| Compound | Symmetry | Method | Remark | Excess enthalpy over a mechanical mixture of Pm-3m CrPt3 and Pm-3m CrNi3 [meV/atom] |
|---|---|---|---|---|
| Cr2Ni3Pt3 | Fmmm | rev-vdW-DF2 | doubtful: it includes the strain energy of another functional's geometry | -26.8 |